Calculations on Na2MgBr4 (Cmmm) with r²SCAN+rVV10 yield a DOS effective mass md* of the conduction band of 0.34 m_e, a conduction-band effective DOS at 300 K of 4.9e+18 cm⁻³, an energy separation to the next conduction band of 1.50 eV, a hole effective mass of 2.0 m_e, a hole DOS effective mass of 3.4 m_e and an effective density of states for holes at T = 300 K of 1.6e+20 cm⁻³.
Calculations on RbPbYCl6 (P-31c, trigonal) with r²SCAN+rVV10 yield a DOS effective mass md* of the conduction band of 2.8 m_e, a conduction-band effective DOS at 300 K of 1.2e+20 cm⁻³, an energy separation to the next conduction band of 0.00 eV, a hole effective mass of 14 m_e, a hole DOS effective mass of 19 m_e and an effective density of states for holes at T = 300 K of 2.1e+21 cm⁻³.
Calculations on BaBiSe3 (P212121, orthorhombic) with r²SCAN+rVV10 yield a formation energy of -1.23 eV per atom.
Calculations on CaRh2Ga3 (P6/mmm) with r²SCAN yield a volume per atom of 17.2 Å³/atom.
Calculations on Cs (Fm-3m, cubic) with r²SCAN yield an elastic constant C11 of 1.9 GPa, an elastic constant C12 of 1.7 GPa and an elastic constant C44 of 1.2 GPa.
With r²SCAN+rVV10, we obtain for RbCuZnSe2 (Cmme, orthorhombic) a me* of 0.30 m_e.
With r²SCAN+U shifted to the HSE06 gap, we obtain for FePaOsO6 (C2/c, monoclinic) a computed absorption edge offset above Eg of 1.66 eV, a direct absorption edge (α = 10 μm⁻¹) of 2.85 eV, an α at 589 nm (direct transitions only) of 0.00 per μm and an ideal solar conversion efficiency of a 0.5 micron thick PV cell without phonon-assisted absorption of 2.7 %.
Calculations on MnCu4Ga (Cmmm) with r²SCAN yield a Mn 3d partial density of states at the Fermi level per eV per Mn atom of 0.36, a Cu 3d partial density of states at the Fermi level per eV per Cu atom of 0.080, a Ga 4s partial density of states at the Fermi level per eV per Ga atom of 0.059 and a Ga 4p partial density of states at the Fermi level per eV per Ga atom of 0.37.